{"formula": "orthorhombic Al2CuRu", "sg": "Amm2, no. 38", "case": "neutral vacant Ru site (next to 8 Al, 3 Cu and 3 Ru), simulation box of 24 atoms", "xc": "PBEsol", "mean outward NN displacement Δr around the defect [Å]": -0.025, "maximum change in position of a host atom [Å]": 0.081}